Computed values

crystal & system & method & bond length from Hf to the ligand's O on N [Å] & hafnium–amine nitrogen bond length [Å] & d(Hf–OH) [Å] & d$_{min}$(Hf–OH2) [Å] & longest Hf–water bond distance [Å] \\
\hline
aqueous [Hf(NH2O)(OH)(H2O)5]²⁺ & distorted dodecahedral, singlet, ligand bound by 1 O on N and 1 amine N; ligand, in any protonation state: hydroxylamine & B3LYP-D4/C-PCM with no outer waters & 2.054 & 2.234 & 2.012 & 2.263 & 2.341 \\